Computed values

compound; space group; system; functional; shear modulus G at small strain [GPa]
iridium; Fm-3m, No. 225; in shear on (111) along [11-2], other stresses relaxed; r²SCAN; 214
RuAl; Pm-3m; in shear on (110) along [1-11], other stresses relaxed; r²SCAN; 103
tantalum mononitride; P-6m2, No. 187; WC-type structure, in shear on (0001) along [2-1-10], other stresses relaxed; r²SCAN; 251
titanium mononitride; Fm-3m, No. 225; in shear on (110) along [001], other stresses relaxed; r²SCAN; 184
wolfram; Im-3m, No. 229; in shear on (123) along [11-1], other stresses relaxed; r²SCAN; 173
molybdenum; Im-3m, No. 229; in shear on (110) along [001], other stresses relaxed; r²SCAN; 100
indium(III) phosphide; F-43m, No. 216; in shear on (111) along [-1-12], other stresses relaxed; r²SCAN; 26.8
carborundum; F-43m, No. 216; in shear on (111) along [1-10], other stresses relaxed; r²SCAN; 166
aluminium oxide; R-3c, No. 167; corundum-type structure, in shear on (01-12) along [01-1-1], other stresses relaxed; r²SCAN; 193
metallic rhodium; Fm-3m, No. 225; in shear on (111) along [11-2], other stresses relaxed; r²SCAN; 144
lithium metatantalate; R3c, No. 161; LiNbO3-type structure, in shear on (01-12) along [01-1-1], other stresses relaxed; r²SCAN; 87
trisilicon tetranitride; P63/m, No. 176; β-Si3N4-type structure, in shear on (0001) along [-12-10], other stresses relaxed; r²SCAN; 110